Simulation summary

[LAK on r2SCAN geometries] F-43m InSb containing 4.5×10²⁰ cm⁻³ of S_Sb defects (3.12% of Sb sites), ordered doping with neutral centers, lattice parameters constrained to undoped r2SCAN+rVV10 values, excluding spin-orbit coupling (remark: the same calculation in HSE06 missed its lab check): Moss–Burstein shift from rigid-band filling of the pure host to the same electron concentration = 0.936 eV, optical effective mass of the undoped host in the rigid-band approximation at the same electron concentration = 0.185 m₀, unscreened plasma energy Ep for an equal density of conduction electrons in the frozen band structure of the undoped crystal = 1.83 eV